First-principles data

| compound | system | functional | remark | result |
|---|---|---|---|---|
| clean Cu(111) | reaction HfCp(NMe2)3 → C11H22HfN3* + H* (by C-H scission; HfCp(NMe2)3 = (cyclopentadienyl)tris(dimethylamido)hafnium) at a full inhibitor layer of 1,2,4-triazole (bound by triazole → C2H2N3* + ½ H2; 5.4 per nm²), cell footprint 1.48 nm² | r²SCAN+rVV10 | an unconfirmed saddle; the inhibitors move aside, over an unknown barrier | Bader charge of the reacting Cu atom at the transition state 0.06 e; Bader charge of the reacting C atom at the transition state 0.58 e; Bader charge of the reacting H atom at the transition state -0.17 e |
| clean Ru(0001) | Al atom (bonded to 2 C, and to 3 Ru of the surface) of intact adsorbed AlHMe2, surface concentration Γ = 0.99 nm⁻² | RPBE ΔSCF on r²SCAN+rVV10 geometries | its lab check passed, but had no case like this; its calibration, in a metal, may not carry over; at best metastable, as a reacted form is lower | Al 2p3/2 core-level binding energy (CLBE, Fermi-level reference, aligned to one measured peak) 72.42 eV |